First-principles data

| Formula | Symmetry | Case | Method | Remark | Result |
|---|---|---|---|---|---|
| TiGeO$_{4}$ | #31 | - | DFT-PBE | - | directionally averaged hole effective mass (harmonic mean) 1.772 m0 |
| Cd$_{2}$SSe | #8 | ε$_{biax}$ = +0.5% in the (100) plane | DFT-PBE | - | directionally averaged hole effective mass (harmonic mean) 0.239 m0; energy relative to the unstrained structure 0.211 meV/atom; average in-plane stress (tensile positive) 0.317 GPa |
| Ba$_{3}$ZrTi$_{2}$O$_{9}$ | #38 | - | DFT-PBE | doubtful | directionally averaged hole effective mass (harmonic mean) 1.365 m0 |
| Zn$_{3}$InScO$_{6}$ | #160 | uniaxial strain ∥ [11$\bar{2}$0]: +3% | DFT-PBEsol | doubtful: two programs disagree under PBEsol | directionally averaged hole effective mass (harmonic mean) 1.099 m0 |
| Ge2SiN4 | Cc | -4.5% biaxial strain in the (010) plane | optB86b-vdW | doubtful | directionally averaged hole effective mass (harmonic mean) 1.157 m0 |
| HfSi$_{2}$O$_{6}$ | #21 | under +3% shear between [001] and [100] | DFT-PBE | doubtful | directionally averaged hole effective mass (harmonic mean) 2.857 m0 |
| MoWO$_{6}$ | #38 | (001) plane strained biaxially by +1.6%, remaining dimensions unchanged | DFT-PBEsol | doubtful | directionally averaged hole effective mass (harmonic mean) 1.682 m0 |
| Sn$_{2}$ZrTiO$_{6}$ | #99 | - | LDA+U | doubtful: it relaxed to a cell whose proportions differ from the given one's by over 8% | directionally averaged hole effective mass (harmonic mean) 0.456 m0 |